Computed values

crystal & symmetry & case & theory & remark & result & measured \\
\hline
2H-TaS2 & P63/mmc & -1.5% uniaxial strain along [1-100] & DFT-r2SCAN & - & DOS within ~0.2 eV of EF 0.748 states/eV per atom & - \\
TiCuGaAl & Pmmm & on the lattice of HfCuGaAl & DFT-HSE06 & - & DOS within ~0.2 eV of EF 0.341 states/eV per atom; mean Fermi velocity ⟨vF⟩ 5.961 10⁵ m/s & - \\
MoAu2Ag & P4/mmm, #123 & - & DFT-r2SCAN & - & DOS within ~0.2 eV of EF 0.601 states/eV per atom; mean Fermi velocity ⟨vF⟩ 4.825 10⁵ m/s; Drude ħω_p (rms average over x, y and z) 5.713 eV; basal-plane Drude plasma energy ħω_p 6.312 eV; Drude ħω_p (c-axis component) 4.269 eV; product of resistivity and electron mean free path, averaged over directions 9.772 10⁻¹⁶ Ω m² & - \\
BaHgZn2Ga & Imm2, #44 & under 2 GPa & DFT-PBEsol & - & DOS within ~0.2 eV of EF 0.573 states/eV per atom & - \\
Rb2PdF5 & P4/mmm, #123 & under 2.5 GPa & DFT-r2SCAN & - & DOS within ~0.2 eV of EF 0.066 states/eV per atom & - \\
HfTiNbN3 & I4mm & - & DFT-r2SCAN & - & DOS within ~0.2 eV of EF 0.315 states/eV per atom & - \\
SiGe4C & P3m1, #156 & +1.5% uniaxial strain parallel to [1-100] & DFT-r2SCAN & - & DOS within ~0.2 eV of EF 0.072 states/eV per atom; strain energy 1.767 meV atom⁻¹; uniaxial tensile stress (negative in compression) 2.030 GPa & - \\
SrCuIn & C2/m, #12 & - & AM05 & - & DOS within ~0.2 eV of EF 0.535 states/eV per atom & - \\
ScZr2N3 & P-3m1, #164 & constrained to the YZr2N3 lattice & optB86b-vdW+U & - & DOS within ~0.2 eV of EF 0.296 states/eV per atom & - \\
SnCdSeTe & Pmc21 & - & r²SCAN+rVV10 & - & DOS within ~0.2 eV of EF 0.130 states/eV per atom & - \\
MgHgMo2N4 & P-3m1 & - & WC & - & DOS within ~0.2 eV of EF 0.383 states/eV per atom & - \\
corundum V2O3 & R-3c & -1% biaxial strain in the (10-10) plane & MGGAC & - & DOS within ~0.2 eV of EF 0.458 states/eV per atom; spin polarisation in the vicinity of the Fermi level 99.60 %; largest atomic spin magnetic moment 1.890 μ_B & unstrained V2O3 (R-3c): ordered moment 1.2 μB (for V) \\
Cr5Ta & P6/mmm, #191 & - & DFT-HSE06 & doubtful: differences from other cells or methods may come from unequal k-meshes, smearings or other settings & DOS within ~0.2 eV of EF 0.488 states/eV per atom & - \\
CaRh3SiGe & P-6m2, #187 & - & DFT-HSE06 & doubtful & DOS within ~0.2 eV of EF 0.277 states/eV per atom & - \\
B2 RhGa & Pm-3m & - & DFT-r2SCAN & - & DOS within ~0.2 eV of EF 0.391 states/eV per atom; mean Fermi velocity ⟨vF⟩ 4.945 10⁵ m/s & - \\
TiPdAu2 & Pmmn, #59 & - & DFT-PBEsol & - & DOS within ~0.2 eV of EF 0.599 states/eV per atom; GH 65.82 GPa; E_Hill 176.8 GPa; νH 0.343; isotropic aggregate VP 4.367 km s⁻¹; speed of sound (shear waves, polycrystal) 2.134 km s⁻¹ & - \\